Calculated properties

first transition state in the aqueous cleavage of the Si-O bond of Si(OH)-O at a bridgehead of the cage Si(OSiH2O)3SiH (a cluster model of SiO2) by HF with H3O⁺, 3 further explicit waters, etchant at 1 mol/L, its parts already together, associative path; at this point: Si-F forms and H transfer
functional: ωB97M-V/SMD//B3LYP-D4
Si-O Wiberg bond order (bond to the leaving group): 0.71
IAO partial charge of the central Si: 1.90 e
IAO charge q(O) of the leaving atom: -1.00 e
Si-F Wiberg bond order (forming bond): 0.24

the second transition state in the aqueous cleavage of the Si-O bond of Si(OH)2-O in the ring Si(OH)2O(SiH2O) (a cluster model of strained SiO2) by HF2⁻, 3 further explicit waters, etchant at 1 mol/L, associative path; at this point: Si-O breaks and H transfer
functional: ωB97M-V/SMD//B3LYP-D4
Si-O Wiberg bond order (bond to the leaving group): 0.31
IAO partial charge of the central Si: 1.93 e
IAO charge q(O) of the leaving atom: -0.99 e

third intermediate in the aqueous cleavage of the Si-O bond of SiF3-OSi(CH3)3 (a cluster model of a silylated oxide or low-k film) by F⁻, 3 further explicit waters, etchant at 1 mol/L, associative path; at this point: adduct
functional: ωB97M-V/SMD//B3LYP-D4
Si-O Wiberg bond order (bond to the leaving group): 0.36
IAO partial charge of the central Si: 1.97 e
IAO charge q(O) of the leaving atom: -0.82 e

fourth transition state in the aqueous cleavage of the Si-O bond of Si(OSiH3)2(NH2)-OSiH3 (a cluster model of silicon oxynitride) by acid hydrolysis with H3O⁺, 3 further explicit waters, etchant at 1 mol/L, associative path; at this point: Si-O breaks
functional: ωB97M-V/SMD//B3LYP-D4
Si-O Wiberg bond order (bond to the leaving group): 0.18
IAO partial charge of the central Si: 1.90 e
IAO charge q(O) of the leaving atom: -0.86 e

transition state 1 of the Si(OH)₂F-OSi(OH)₃ + OH⁻ reaction in water (Si–O scission, cluster model of SiO₂), no further explicit waters, etchant at 1 mol/L, associative path; at this point: Si-O forms and H transfer
functional: ωB97M-V/SMD//B3LYP-D4
Si-O Wiberg bond order (bond to the leaving group): 0.71
IAO partial charge of the central Si: 1.94 e
IAO charge q(O) of the leaving atom: -1.04 e
Si-O Wiberg bond order (forming bond): 0.31

intermediate in the aqueous cleavage of the Si-O bond of Si(OSiH3)2(OH)-OSiH3 (a cluster model of SiO2) by water (helped by NH3), 3 further explicit waters, etchant at 1 mol/L, associative path; at this point: adduct
functional: ωB97M-V/SMD//B3LYP-D4
Si-O Wiberg bond order (bond to the leaving group): 0.50
IAO partial charge of the central Si: 1.85 e
IAO charge q(O) of the leaving atom: -1.02 e

the first intermediate in the aqueous cleavage of the Si-O bond of Si(OSiH3)(OH)2-OSiH3 (a cluster model of SiO2) by H3PO4 with H3O⁺, 3 further explicit waters, etchant at 1 mol/L, its parts already together, associative path; at this point: adduct
functional: ωB97M-V/SMD//B3LYP-D4
Si-O Wiberg bond order (bond to the leaving group): 0.65
IAO partial charge of the central Si: 1.88 e
IAO charge q(O) of the leaving atom: -1.00 e

Si(OH)₂F-OSiH₃(aq), before any attack on the bond shown by the dash
functional: ωB97M-V/SMD//B3LYP-D4
Si-O Wiberg bond order (bond to the leaving group): 0.75
IAO partial charge of the central Si: 2.03 e
IAO charge q(O) of the leaving atom: -1.02 e
HOMO eigenvalue: -11.373 eV
orbital energy of the possibly diffuse LUMO: 0.613 eV

the second transition state in the aqueous cleavage of the Si-O bond of SiF3-OSi(OH)3 (a cluster model of SiO2) by water (helped by H2PO4⁻), 3 further explicit waters, etchant at 1 mol/L, associative path; at this point: H transfer
functional: ωB97M-V/SMD//B3LYP-D4
Si-O Wiberg bond order (bond to the leaving group): 0.69
IAO partial charge of the central Si: 2.03 e
IAO charge q(O) of the leaving atom: -1.03 e

the intermediate in the aqueous cleavage of the Si-O bond of Si(OH)3-OH by HF, no further explicit waters, etchant at 1 mol/L, associative path; at this point: adduct
functional: ωB97M-V/SMD//B3LYP-D4
Si-O Wiberg bond order (bond to the leaving group): 0.30
IAO partial charge of the central Si: 1.95 e
IAO charge q(O) of the leaving atom: -0.68 e
Si–F Wiberg index for the newly created bond: 0.54

the third intermediate in the aqueous cleavage of the Si-O bond of SiF3-OSi(OSiH3)3 (a cluster model of SiO2) by water, 3 further explicit waters, in pure water, associative path; at this point: adduct
functional: ωB97M-V/SMD//B3LYP-D4
Si-O Wiberg bond order (bond to the leaving group): 0.39
IAO partial charge of the central Si: 2.02 e
IAO charge q(O) of the leaving atom: -0.88 e

the first transition state in the aqueous cleavage of the Si-O bond of Si((CH2)3NH2)(OH)2-OSiH3 (a cluster model of a low-k film or a silane's monolayer) by OH⁻, 3 further explicit waters, etchant at 1 mol/L, associative path; at this point: Si-O forms
functional: ωB97M-V/SMD//B3LYP-D4
Si-O Wiberg bond order (bond to the leaving group): 0.63
IAO partial charge of the central Si: 1.77 e
IAO charge q(O) of the leaving atom: -1.03 e
Si-O Wiberg bond order (forming bond): 0.21

second intermediate in the aqueous cleavage of the Si-O bond of SiF2-O in the ring SiF2O(SiH2O)2 (a cluster model of strained SiO2) by water (helped by H3PO4), 3 further explicit waters, etchant at 1 mol/L, associative path; at this point: adduct
functional: ωB97M-V/SMD//B3LYP-D4
Si-O Wiberg bond order (bond to the leaving group): 0.52
IAO partial charge of the central Si: 1.95 e
IAO charge q(O) of the leaving atom: -1.00 e

the first transition state in the aqueous cleavage of the Si-O bond of Si(OSiH3)F2-OSiH3 (a cluster model of SiO2) by acetic acid, 3 further explicit waters, etchant at 1 mol/L, associative path; at this point: Si-O forms
functional: ωB97M-V/SMD//B3LYP-D4
Si-O Wiberg bond order (bond to the leaving group): 0.72
IAO partial charge of the central Si: 2.00 e
IAO charge q(O) of the leaving atom: -1.01 e
Si-O Wiberg bond order (forming bond): 0.22

the second intermediate in the aqueous cleavage of the Si-O bond of Si(OH)2F-OH by HF with H3O⁺, 3 further explicit waters, etchant at 1 mol/L, its parts already together, associative path; at this point: adduct
functional: ωB97M-V/SMD//B3LYP-D4
Si-O Wiberg bond order (bond to the leaving group): 0.41
IAO partial charge of the central Si: 1.99 e
IAO charge q(O) of the leaving atom: -0.71 e

first transition state in the aqueous cleavage of the Si-O bond of Si(CH3)-O at a corner of the cage Si4O6, whose other corners bear H (a cluster model of a low-k organosilicate) by HF with H3O⁺, 3 further explicit waters, etchant at 1 mol/L, its parts already together, associative path; at this point: Si-F forms and 2 H transfers
functional: ωB97M-V/SMD//B3LYP-D4
Si-O Wiberg bond order (bond to the leaving group): 0.60
IAO partial charge of the central Si: 1.78 e
IAO charge q(O) of the leaving atom: -1.03 e
Si-F Wiberg bond order (forming bond): 0.23

transition state 2 for aqueous-phase rupture of the Si–O bond by F⁻ in a Si(OH)₃-OSiH₃ cluster representing SiO₂, 1 further explicit water, etchant at 1 mol/L, associative path; at this point: Si-O breaks
functional: ωB97M-V/SMD//B3LYP-D4
Si-O Wiberg bond order (bond to the leaving group): 0.17
IAO partial charge of the central Si: 1.96 e
IAO charge q(O) of the leaving atom: -1.08 e

the transition state in the aqueous cleavage of the Si-O bond of Si(CH3)3-OSiH3 (a cluster model of a low-k organosilicate) by HF with acetic acid, 3 further explicit waters, etchant at 1 mol/L, its parts already together, direct path with no adduct; at this point: Si-F forms, Si-O breaks and 2 H transfers
functional: ωB97M-V/SMD//B3LYP-D4
Si-O Wiberg bond order (bond to the leaving group): 0.49
IAO partial charge of the central Si: 1.53 e
IAO charge q(O) of the leaving atom: -0.98 e
Si-F Wiberg bond order (forming bond): 0.22

first intermediate in the aqueous cleavage of the Si-O bond of Si(OH)3-OB(OH)3⁻ (a cluster model of borosilicate glass) by water (helped by H3PO4), 3 further explicit waters, etchant at 1 mol/L, associative path; at this point: adduct
functional: ωB97M-V/SMD//B3LYP-D4
Si-O Wiberg bond order (bond to the leaving group): 0.51
IAO partial charge of the central Si: 1.89 e
IAO charge q(O) of the leaving atom: -0.74 e

second intermediate in the aqueous cleavage of the Si-O bond of SiF3-OGe(OH)3 (a cluster model of SiGe's oxide) by OH⁻, 3 further explicit waters, etchant at 1 mol/L, associative path; at this point: adduct
functional: ωB97M-V/SMD//B3LYP-D4
Si-O Wiberg bond order (bond to the leaving group): 0.55
IAO partial charge of the central Si: 1.94 e
IAO charge q(O) of the leaving atom: -0.97 e

aqueous Si(OCH3)2(CH=CH2)-OCH3, before any attack on the bond shown by the dash
functional: ωB97M-V/SMD//B3LYP-D4
Si-O Wiberg bond order (bond to the leaving group): 0.72
IAO partial charge of the central Si: 1.81 e
IAO charge q(O) of the leaving atom: -0.77 e
HOMO eigenvalue: -10.245 eV
orbital energy of the possibly diffuse LUMO: 1.066 eV

the first intermediate in the aqueous cleavage of the Si-O bond of Si(OH)3-OSiH3 (a cluster model of SiO2) by NH2OH (by its O), 3 further explicit waters, etchant at 1 mol/L, associative path; at this point: adduct
functional: ωB97M-V/SMD//B3LYP-D4
Si-O Wiberg bond order (bond to the leaving group): 0.59
IAO partial charge of the central Si: 1.86 e
IAO charge q(O) of the leaving atom: -1.04 e

third transition state in the aqueous cleavage of the Si-O bond of SiF3-OSiH3 (a cluster model of SiO2) by HF with acetic acid, 3 further explicit waters, etchant at 1 mol/L, its parts already together, associative path; at this point: Si-O breaks
functional: ωB97M-V/SMD//B3LYP-D4
Si-O Wiberg bond order (bond to the leaving group): 0.04
IAO partial charge of the central Si: 2.07 e
IAO charge q(O) of the leaving atom: -0.92 e

TS1 (Si(OSiH₃)(OH)F-OSiH₃ + HF, Si–O cleavage, SiO₂ cluster model, aq.), 3 further explicit waters, etchant at 1 mol/L, associative path; at this point: Si-F forms and 2 H transfers
functional: ωB97M-V/SMD//B3LYP-D4
Si-O Wiberg bond order (bond to the leaving group): 0.72
IAO partial charge of the central Si: 1.96 e
IAO charge q(O) of the leaving atom: -1.02 e
Si-F Wiberg bond order (forming bond): 0.19

first intermediate in the aqueous cleavage of the Si-O bond of SiF3-OSi(OH)2F (a cluster model of SiO2) by water (helped by H3PO4), 3 further explicit waters, etchant at 1 mol/L, associative path; at this point: adduct
functional: ωB97M-V/SMD//B3LYP-D4
Si-O Wiberg bond order (bond to the leaving group): 0.68
IAO partial charge of the central Si: 2.05 e
IAO charge q(O) of the leaving atom: -1.03 e

the third transition state in the aqueous cleavage of the Si-O bond of Si(OSiH3)F2-OSiH3 (a cluster model of SiO2) by two HF, 3 further explicit waters, etchant at 1 mol/L, its parts already together, associative path; at this point: Si-O breaks
functional: ωB97M-V/SMD//B3LYP-D4
Si-O Wiberg bond order (bond to the leaving group): 0.23
IAO partial charge of the central Si: 2.07 e
IAO charge q(O) of the leaving atom: -0.87 e

third intermediate in the aqueous cleavage of the Si-O bond of Si(OSiH3)2(OH)-OSiH3 (a cluster model of SiO2) by NH3, 3 further explicit waters, etchant at 1 mol/L, associative path; at this point: adduct
functional: ωB97M-V/SMD//B3LYP-D4
Si-O Wiberg bond order (bond to the leaving group): 0.58
IAO partial charge of the central Si: 1.80 e
IAO charge q(O) of the leaving atom: -1.03 e
Si–N Wiberg index for the newly created bond: 0.44

second transition state in the aqueous cleavage of the Si-O bond of SiF-O at a corner of the cube Si8O12, whose other corners bear H (a cluster model of SiO2) by water, 3 further explicit waters, in pure water, associative path; at this point: H transfer
functional: ωB97M-V/SMD//B3LYP-D4
Si-O Wiberg bond order (bond to the leaving group): 0.70
IAO partial charge of the central Si: 1.90 e
IAO charge q(O) of the leaving atom: -1.01 e

first TS on the Si–O cleavage pathway for water attack on the SiO₂ model cluster Si(OH)₃-OSiH₃ in aqueous solution, no further explicit waters, etchant at 1 mol/L, associative path; at this point: Si-O forms
functional: ωB97M-V/SMD//B3LYP-D4
Si-O Wiberg bond order (bond to the leaving group): 0.61
IAO partial charge of the central Si: 1.90 e
IAO charge q(O) of the leaving atom: -1.04 e
Si-O Wiberg bond order (forming bond): 0.37

third intermediate in the aqueous cleavage of the Si-O bond of Si(NH2)2(OH)-OSiH3 (a cluster model of silicon oxynitride) by HF, 3 further explicit waters, etchant at 1 mol/L, associative path; at this point: adduct
functional: ωB97M-V/SMD//B3LYP-D4
Si-O Wiberg bond order (bond to the leaving group): 0.67
IAO partial charge of the central Si: 1.85 e
IAO charge q(O) of the leaving atom: -1.03 e

second transition state in the aqueous cleavage of the Si-O bond of SiF2-O in the ring SiF2O(SiH2O)3 (a cluster model of SiO2) by acid hydrolysis with H3O⁺, 3 further explicit waters, etchant at 1 mol/L, associative path; at this point: H transfer
functional: ωB97M-V/SMD//B3LYP-D4
Si-O Wiberg bond order (bond to the leaving group): 0.69
IAO partial charge of the central Si: 1.97 e
IAO charge q(O) of the leaving atom: -1.02 e

fifth transition state in the aqueous cleavage of the Si-O bond of Si(CH2SiH3)(OH)2-OSiH3 (a cluster model of a low-k film or a silane's monolayer) by HF with H3O⁺, 3 further explicit waters, etchant at 1 mol/L, its parts already together, associative path; at this point: Si-O breaks
functional: ωB97M-V/SMD//B3LYP-D4
Si-O Wiberg bond order (bond to the leaving group): 0.18
IAO partial charge of the central Si: 1.85 e
IAO charge q(O) of the leaving atom: -0.88 e